DFT results

C1 Ge3 Si2 (Cm), (001)-plane biaxial strain: +2%, cell clamped out of plane | GFN1-xTB (tight binding) | energy relative to the unstrained cell 10.40 meV/atom | mean in-plane stress, positive in tension 4.280 GPa
nickel orthosilicate spinel, (001)-plane biaxial strain: +3%, cell clamped out of plane | MACE-MPA-0 (machine-learned potential) | energy relative to the unstrained cell 26.53 meV/atom | mean in-plane stress, positive in tension 13.30 GPa
Ta2 V3 W1 (R-3m), +1% equibiaxial strain in (11-20) | DFT (LDA) | energy relative to the unstrained cell 3.048 meV/atom | mean in-plane stress, positive in tension 3.252 GPa
Br5 Cs1 Sn2 (I4/mcm), [110] axis strained by +3%, remaining dimensions unchanged | CHGNet 0.3.0 (machine-learned potential) | energy relative to the unstrained cell 1.057 meV/atom | uniaxial stress, positive in tension 0.300 GPa
Ga1 N2 Ni1 Ti4 (P-6m2), -0.5% strain applied along the [1-100] axis | PET-OMat-S (machine-learned potential) | energy relative to the unstrained cell 0.251 meV/atom | uniaxial stress, positive in tension -1.225 GPa
KBa2BiO5 (Immm), -1% biaxial strain in the (010) plane | SG4 | energy relative to the unstrained cell 2.199 meV/atom | mean in-plane stress, positive in tension -1.728 GPa
Pt1 S4 Zr1 (P2/m), -0.5% strain applied along the [001] axis | rVV10 | energy relative to the unstrained cell 0.134 meV/atom | uniaxial stress, positive in tension -0.412 GPa
Pd3 Ti1 (Pmmn), -1.5% equibiaxial strain in (001) | DFT-PBEsol | energy relative to the unstrained cell 7.212 meV/atom | mean in-plane stress, positive in tension -5.144 GPa
TaAs (I41md), +2% uniaxial strain along [100], other dimensions held | PET-OMat-S (machine-learned potential) | energy relative to the unstrained cell 5.956 meV/atom | uniaxial stress, positive in tension 5.278 GPa
Cd3 Dy1 (I4/mmm), -1.2% strain applied along the [110] axis | SevenNet-l3i5 (machine-learned potential) (remark: doubtful) | energy relative to the unstrained cell 0.122 meV/atom | uniaxial stress, positive in tension -0.148 GPa
21H-silicon carbide (P3m1), -2% equibiaxial strain in (0001) | SevenNet-0 (machine-learned potential) | energy relative to the unstrained cell 13.37 meV/atom | mean in-plane stress, positive in tension -10.61 GPa
Ni7 Pt1 (P-6m2), +1.5% strain applied along the [11-20] axis | SevenNet-0 (machine-learned potential) | energy relative to the unstrained cell 1.447 meV/atom | uniaxial stress, positive in tension 2.607 GPa
Fe9 Hf2 Sc1 (R-3m), (0001)-plane biaxial strain: +4.5%, cell clamped out of plane | PET-OMat-S (machine-learned potential) | energy relative to the unstrained cell 53.84 meV/atom | mean in-plane stress, positive in tension 14.93 GPa
Hf3Ti2S5Se5 (Cm), -3% biaxial strain in the (010) plane, other dimensions held | BEEF-vdW | energy relative to the unstrained cell 10.75 meV/atom | mean in-plane stress, positive in tension -2.349 GPa
Cs1 I3 In1 (R-3), -1.5% equibiaxial strain in (0001) | DFT-PBEsol | energy relative to the unstrained cell 1.776 meV/atom | mean in-plane stress, positive in tension -0.410 GPa
Cs2H2Te (C2/c), +2% biaxial strain in the (010) plane | MS-PBEl | energy relative to the unstrained cell 0.996 meV/atom | mean in-plane stress, positive in tension 0.228 GPa
Sr3MoO6 (C2/m), -2.25% uniaxial strain along [010] | PET-MAD-S 1.6 (machine-learned potential) | energy relative to the unstrained cell 2.811 meV/atom | uniaxial stress, positive in tension -2.705 GPa
Cd1 S2 Zn1 (P-4m2), (110)-plane biaxial strain: +1.6%, cell clamped out of plane | PET-OMat-S (machine-learned potential) | energy relative to the unstrained cell 4.642 meV/atom | mean in-plane stress, positive in tension 1.961 GPa
As4 B1 Ga4 P1 (Imm2), -1% equibiaxial strain in (100) | vdW-DF3-opt2 | energy relative to the unstrained cell 2.548 meV/atom | mean in-plane stress, positive in tension -1.702 GPa
Pb1 Ta3 (I-42m), -3% equibiaxial strain in (110) | SevenNet-l3i5 (machine-learned potential) | energy relative to the unstrained cell 5.965 meV/atom | mean in-plane stress, positive in tension -3.097 GPa
CaC2 (calcium carbide) (I4/mmm), +3% equibiaxial strain in (001) | SevenNet-0+D3(BJ) (machine-learned potential) | energy relative to the unstrained cell 10.70 meV/atom | mean in-plane stress, positive in tension 3.431 GPa
Ag1 Au8 (I4/mmm), -1% strain applied along the [110] axis | EAM (force field) | energy relative to the unstrained cell 0.362 meV/atom | uniaxial stress, positive in tension -0.620 GPa
Al3 Ti4 (P6/mmm), +2% strain applied along the [11-20] axis | EAM (force field) (remark: doubtful: it relaxed to a cell whose proportions differ from the given one's by over 8%) | energy relative to the unstrained cell 2.866 meV/atom | uniaxial stress, positive in tension 2.735 GPa
In1 N1 Ti3 (Pm-3m), [001] axis strained by -2.4%, remaining dimensions unchanged | DFT (r2SCAN) | energy relative to the unstrained cell 3.578 meV/atom | uniaxial stress, positive in tension -3.895 GPa
Ti4AlN3 MAX phase, -2.4% equibiaxial strain in (0001) | GFN1-xTB (tight binding) | energy relative to the unstrained cell 14.38 meV/atom | mean in-plane stress, positive in tension -9.800 GPa
Al4 O12 Ti2 Zr1 (R-3), [11-20] axis strained by +3%, remaining dimensions unchanged | PET-OMat-S (machine-learned potential) | energy relative to the unstrained cell 9.785 meV/atom | uniaxial stress, positive in tension 10.14 GPa
Ni3 Rh2 (Immm), -0.75% equibiaxial strain in (001) | PET-OMat-S (machine-learned potential) | energy relative to the unstrained cell 1.478 meV/atom | mean in-plane stress, positive in tension -2.592 GPa
Co1 Mo1 Ru3 Ti3 (P4mm), +2% equibiaxial strain in (100) | HSEsol (remark: doubtful) | energy relative to the unstrained cell 16.43 meV/atom | mean in-plane stress, positive in tension 9.135 GPa
S2 Se2 Sn5 Te1 (R3m), +0.8% equibiaxial strain in (10-10) | MACE-MPA-0 (machine-learned potential) | energy relative to the unstrained cell 0.264 meV/atom | mean in-plane stress, positive in tension 0.593 GPa
cubic perovskite SrNbO3, +2% equibiaxial strain in (001) | DFT-PBEsol (remark: doubtful) | energy relative to the unstrained cell 11.72 meV/atom
WP2 (C2/m), +3.38% shear strain between [010] and [100] | SevenNet-l3i5 (machine-learned potential) | energy relative to the unstrained cell 2.973 meV/atom | shear stress 1.808 GPa
Sb8 Se9 (R-3m), (0001)-plane biaxial strain: +2%, cell clamped out of plane | rev-vdW-DF2 | energy relative to the unstrained cell 7.123 meV/atom | mean in-plane stress, positive in tension 2.036 GPa